W-substituted rutile GeO2 (P42/mnm) ([W] = 1.5×10²¹ cm⁻³, 4.17% of Ge sites), periodic array of neutral dopants, at the undoped r2SCAN lattice, site symmetry mmm, no spin-orbit coupling
functional: TASK on r2SCAN geometries
remark: not checked against measurements; another form is close in energy, and other methods may prefer it
W-projected weight of the conduction-band edge: 0.5 %
conduction-band-edge spin splitting ΔEc (minority − majority): 0.036 eV